Simulation summary

DFT-HSE06 predicts that F3PbTl (space group Pm-3m) (remark: or more) has a min[E_VB1(k) − E_VB2(k)] for the top two valence bands near the VBM (HSE06) of 3.00 eV.